Computed values

Calculations on the (211) surface of NbOsBe2 [Fm-3m] with r2SCAN (remark: perhaps lowered by a distortion) yield a surface energy σ of 2.20 J/m^2.

With r2SCAN+U, we obtain for tetragonal PbCu₂O₄ (213) [I4₁/a] a surface energy σ of 1.14 J/m^2.